Simulation summary

HfZrS2Se2 in P21/m was studied in HSE06+D3, where its calculated smallest valence-to-conduction band gap at the same k-point equals 1.405 eV.

A N substitutional on O (site 2 of 7) in lithium hexatitanate in C2/m (3.85% N) was studied in r²SCAN, where its net μ_spin per cell equals 1 μB and its max. atomic spin moment ms equals 0.503 μB.

Within GGA-PBEsol, a Co substitutional on Ir in CrFe4Ir in F-43m (1 in 4) (remark: doubtful) is found to have a ΔE_sub of 0.8 eV.

Within EV93, the (100) surface plane of CaZnAl in Imm2 (6.8 Å film) is found to have an E_vac − EF of 3.2 eV.